Sc3CuO [Cmcm] by WC → calculated electronic band gap 0.00 eV